Simulation summary

| Crystal | Space group | Theory | Result |
|---|---|---|---|
| rhombohedral ordered Rb0.5K0.5VCl4 | R-3 | r2SCAN+U+rVV10 | 4p orbital population per Rb atom (occupied states) 6.0; rubidium 4p band centre (filled states only, valence band top at zero) -9.94 eV; 3p orbital population per K atom (occupied states) 6.0; potassium 3p band centre (filled states only, valence band top at zero) -12.56 eV; 3d orbital population per V atom (occupied states) 3.4; vanadium 3d band centre (filled states only, valence band top at zero) -2.13 eV |
| PbMnCl6 | C2/c | r2SCAN+U+rVV10 | Mn–Cl nearest-neighbor distance 2.28 angstrom; Pb–Cl nearest-neighbor distance 2.87 angstrom |
| monoclinic C12H8Cl2CuN4 | P21/c | r2SCAN+rVV10 | C–H nearest-neighbor distance 1.08 angstrom; C–N nearest-neighbor distance 1.16 angstrom; shortest C–C distance 1.39 angstrom; Cu–N nearest-neighbor distance 2.00 angstrom; Cu–Cl nearest-neighbor distance 2.29 angstrom |
| EuIr2P2 | P3221 | r2SCAN shifted to the HSE06 gap | calculated optical absorption onset relative to Eg 0.01 eV; E_onset (direct absorption, α = 10/μm) 0.78 eV; direct absorption coefficient at 589 nm 54 per μm; maximum theoretical PV efficiency for a 0.5-micrometer-thick absorber (direct absorption only) 23.4 % |
| RuCu2Zn5 | I4/mmm | r2SCAN meta-GGA | Im ε_inter at ħω = 3 eV 16; Im ε_inter at ħω = 5 eV 10 |
| hexagonal LuPdIn | P-62m | r2SCAN meta-GGA | optical reflectivity R at 450 nm 48 %; optical reflectivity R at 550 nm 49 %; optical reflectivity R at 633 nm 54 %; optical reflectivity R at 650 nm 54 % |
| cubic Rh3Sb | Pm-3m | HSE06 hybrid DFT | calculated band gap Eg 0.00 eV |
| CeMgSi2 | I41/amd | r2SCAN meta-GGA | shortest Si–Si distance 2.31 angstrom; Mg–Si nearest-neighbor distance 2.77 angstrom; Ce–Si nearest-neighbor distance 3.12 angstrom |
| cubic ordered Mg0.25Cd0.75Se | P-43m | r2SCAN+rVV10 | B/G ratio 3.54; longitudinal speed of sound 3.80 km s⁻¹; speed of sound (transverse waves) 1.72 km s⁻¹; Debye velocity 1.94 km s⁻¹; Debye temperature θD 191 K; κph,min 0.44 W m-1 K-1 |
| Na3YBi2S6 | C2/m | r2SCAN shifted to the HSE06 gap | refractive index extrapolated to infinite wavelength 2.63; electronic part of the relative permittivity (εel) 6.92; refractive index n (λ = 589 nm) 2.86; optical anisotropy Δn in the long-wavelength limit 0.208; optical anisotropy Δn (589 nm) 0.284; Abbe coefficient 8.9 |
| triclinic C16H13N3O4 | P-1 | HSE06 hybrid DFT | calculated smallest direct gap 2.65 eV; calculated band gap including spin-orbit coupling 2.61 eV |
| FrNdSe2 | R-3m | r2SCAN+rVV10 | me* (∥ ab) 0.44 m₀; electron effective mass me* along the c direction 0.59 m₀ |
| cubic KEuHgBi | F-43m | r2SCAN+rVV10 | formation energy from the elements -0.68 eV/atom |
| Ca3Cr3N5 | P-1 | r2SCAN meta-GGA | stiffness coefficient c11 185 GPa; stiffness coefficient c12 102 GPa; stiffness coefficient c13 55.2 GPa; stiffness coefficient c22 166 GPa; stiffness coefficient c23 110 GPa; stiffness coefficient c33 166 GPa |
| monoclinic Sr2Ir2Ge | C2/c | r2SCAN meta-GGA | unscreened Drude ħω_p 1.81 eV; smallest eigenvalue of the unscreened plasma frequency tensor 1.15 eV; lowest-energy plasmon 12.19 eV; solar energy absorption of an opaque layer 54 %; T_lum (film thickness 10 nm) 29 %; hyperbolic spectral bandwidth Δ(ħω) 0.00 eV |
| orthorhombic Zn2InPN4 | Pmn21 | r2SCAN meta-GGA | a-axis hole mass mh,a 0.55 m₀; hole mass along the b-axis 2.6 m₀; hole mass parallel to the c-axis 3.3 m₀ |
| tetragonal Co2ZnGa | P4/mmm | r2SCAN meta-GGA | average Bader volume per Co atom 12.0 Å³; average Bader volume per Zn atom 11.1 Å³; average Bader volume per Ga atom 12.0 Å³ |
| ErNi4B | P6/mmm | r2SCAN meta-GGA | Ni–B nearest-neighbor distance 2.02 angstrom; shortest Ni–Ni distance 2.45 angstrom; Er–B nearest-neighbor distance 2.83 angstrom; Er–Ni nearest-neighbor distance 2.83 angstrom |
| BaCuMg2S4 | Cmcm | r2SCAN meta-GGA | optical reflectivity R at 450 nm 14 %; optical reflectivity R at 550 nm 10 %; optical reflectivity R at 633 nm 12 %; optical reflectivity R at 650 nm 13 % |
| hexagonal Hf6BP2 | P-62m | r2SCAN meta-GGA | electric field gradient Vzz at B -1.00 ×10²¹ V/m²; EFG asymmetry parameter η at the B site 0.00; B NQCC (absolute value) 0.985 MHz; highest zero-field quadrupole resonance frequency of the B nuclei 0.492 MHz; electric field gradient Vzz at P -0.49 ×10²¹ V/m²; EFG asymmetry parameter η at the P site 0.00 |
| rhombohedral Tl2RaS2 | R-3m | r2SCAN + spin-orbit coupling | valence-band spin splitting 0.00 meV; valence-band spin-splitting coefficient α 0.00 eV Å; spin-splitting energy ΔE (CB) 0.00 meV; spin-splitting parameter α of the conduction band 0.00 eV Å |
| monoclinic La4RhIr2 | C2/m | r2SCAN meta-GGA | Im ε_inter at ħω = 0.5 eV 26; Im ε_inter at ħω = 0.75 eV 21; Im ε_inter at ħω = 1 eV 23; Im ε_inter at ħω = 1.25 eV 24; Im ε_inter at ħω = 1.5 eV 18; Im ε_inter at ħω = 2 eV 15 |
| cubic Ta6RuGa | Pm-3 | r2SCAN meta-GGA | optical reflectivity R at 450 nm 59 %; optical reflectivity R at 550 nm 69 %; optical reflectivity R at 633 nm 69 %; optical reflectivity R at 650 nm 69 % |
| Ca3PdPt6B2 | R-3m | r2SCAN meta-GGA | worst-axis ρ0λ 35.9 ×10⁻¹⁶ Ω m² |